DFT results

At the PBEsol level, La2RhGa (P21/m, no. 11) shows a density of states within about 0.2 eV of the Fermi level of 0.814 states/eV per atom.
At the HSE06 level, RbAu2AsS4 (I222) shows a mean electron mass of 0.57 m_e.
At the HISS level, Sc6RuCo (I4/mmm, no. 139) shows a density of states within about 0.4 eV of the Fermi level of 0.450 states/eV per atom, a spin polarisation near the Fermi level of 75.27 % and a largest spin moment on one atom of 1.612 μB.
According to r2SCAN, the (11-20) surface plane of CaAu2AgAl2 (P-3m1, no. 164) (11.1 Å thin film) has a density of states within about 0.2 eV of the Fermi level of 0.411 states/eV per atom.
According to PBEsol, Sr2InSn (P21/m, no. 11) has an elastic Debye temperature of 213.9 K.
At the MS0 level, ScIn2AlN4 (I-4, no. 82) shows a mean electron mass of 0.32 m_e.
According to r2SCAN, Bi-site Al in La2BiO2 (I4/mmm) (sublattice concentration 1/5) has a lattice constant a of 4.072 Å, a lattice constant c of 14.27 Å, a mean distance from the doped site to its 20 nearest neighbours of 3.923 Å and a change in volume per atom of -0.020 %.
At the r2SCAN level, the (100) surface plane of FrRb4H5 (Immm, no. 71) (4.2 Å thin film) shows a theoretical smallest direct gap of 3.057 eV.
According to HSE06, a (010) film of Y6C2NTe3 (about 11 Å thick ({11-20} on the underlying hexagonal axes)) has a work function of 3.10 eV.
At the HSE06 level, the (11-20) surface plane of PtNi3 (R-3m, no. 166) (5.2 Å thin film) shows a theoretical band gap of 0.00 eV.
According to PBEsol, Sc4Ni2GaGe4 (C2/m) (remark: without LO-TO splitting) has a top optical phonon of 284 cm-1.
According to LAK, GaAl3As2Sb2 (P3m1) (remark: doubtful: it includes the strain energy of another functional's geometry) has an energy of formation of -0.33 eV/atom.